Calculations on a (101̄0) slab of Zr₃PtNi₂Zn₃ (P6̄2m, hexagonal) (18.0 Å thick) with HISS yield a computed E_gap of 0.00 eV.